Computed values

* C6H10Br2N2 (space group P21/c): r2SCAN+rVV10 4p orbital population per Br atom (occupied states) 5.7, centre of gravity of the occupied Br 4p states with respect to the top of the valence band -0.60 eV
* YAu2In4 (space group P21/m): r²SCAN 4d orbital population per Y atom (occupied states) 2.1, centre of gravity of the occupied Y 4d states with respect to the Fermi energy -2.59 eV, 5d orbital population per Au atom (occupied states) 9.5, centre of gravity of the occupied Au 5d states with respect to the Fermi energy -5.44 eV, 5s orbital population per In atom (occupied states) 1.2, centre of gravity of the occupied In 5s states with respect to the Fermi energy -5.97 eV
* Ni5IrTe12 (space group C2/m): r2SCAN+rVV10 5p orbital population per Te atom (occupied states) 4.2, centre of gravity of the occupied Te 5p states with respect to the Fermi energy -3.54 eV
* Ca5Ni4 (space group C2/m): r²SCAN 3d orbital population per Ni atom (occupied states) 9.1, centre of gravity of the occupied Ni 3d states with respect to the Fermi energy -1.49 eV
* LiCeZnAs2 (space group P3m1): r²SCAN 5d orbital population per Ce atom (occupied states) 1.9, 4f orbital population per Ce atom (occupied states) 1.2, centre of gravity of the occupied Ce 4f states with respect to the top of the valence band -0.20 eV, 3d orbital population per Zn atom (occupied states) 10, centre of gravity of the occupied Zn 3d states with respect to the top of the valence band -7.60 eV, 4s orbital population per As atom (occupied states) 1.6
* Yb2Ni12P7 (space group P-6): r²SCAN 5d orbital population per Yb atom (occupied states) 2.4, 4f orbital population per Yb atom (occupied states) 13.6, centre of gravity of the occupied Yb 4f states with respect to the Fermi energy -0.43 eV, 3d orbital population per Ni atom (occupied states) 8.8, centre of gravity of the occupied Ni 3d states with respect to the Fermi energy -2.49 eV, 3p orbital population per P atom (occupied states) 3.8
* Al2CrS4 (space group Fd-3m): r²SCAN 3p orbital population per Al atom (occupied states) 1.7, 3d orbital population per Cr atom (occupied states) 4.7, centre of gravity of the occupied Cr 3d states with respect to the Fermi energy -1.78 eV, 3p orbital population per S atom (occupied states) 4.7, centre of gravity of the occupied S 3p states with respect to the Fermi energy -3.83 eV
* Ba8PtN2 (space group C2/c): r2SCAN+rVV10 5p orbital population per Ba atom (occupied states) 6.0, centre of gravity of the occupied Ba 5p states with respect to the Fermi energy -14.15 eV, 5d orbital population per Pt atom (occupied states) 9.5, centre of gravity of the occupied Pt 5d states with respect to the Fermi energy -2.99 eV, 2p orbital population per N atom (occupied states) 4.7, centre of gravity of the occupied N 2p states with respect to the Fermi energy -2.08 eV
* Sc2CuGa9 (space group P4/mmm): r²SCAN 3d orbital population per Sc atom (occupied states) 2.1, centre of gravity of the occupied Sc 3d states with respect to the Fermi energy -2.36 eV, 3d orbital population per Cu atom (occupied states) 9.7, centre of gravity of the occupied Cu 3d states with respect to the Fermi energy -3.68 eV, 4s orbital population per Ga atom (occupied states) 1.1, centre of gravity of the occupied Ga 4s states with respect to the Fermi energy -6.43 eV
* Ca3AgIn3Sn2 (space group P-62m): r²SCAN 5s orbital population per Sn atom (occupied states) 1.5, centre of gravity of the occupied Sn 5s states with respect to the Fermi energy -7.44 eV, 5p orbital population per Sn atom (occupied states) 3.5, centre of gravity of the occupied Sn 5p states with respect to the Fermi energy -2.19 eV
* CaY5Bi6 (space group C2/m): r2SCAN+rVV10 4d orbital population per Y atom (occupied states) 1.9, 6s orbital population per Bi atom (occupied states) 1.6, centre of gravity of the occupied Bi 6s states with respect to the Fermi energy -10.24 eV, 6p orbital population per Bi atom (occupied states) 4.0, centre of gravity of the occupied Bi 6p states with respect to the Fermi energy -1.67 eV
* C24H24MnN6O4 (space group P-1): r2SCAN+rVV10 2p orbital population per C atom (occupied states) 2.6, centre of gravity of the occupied C 2p states with respect to the top of the valence band -6.12 eV, 2p orbital population per O atom (occupied states) 4.7, centre of gravity of the occupied O 2p states with respect to the top of the valence band -4.47 eV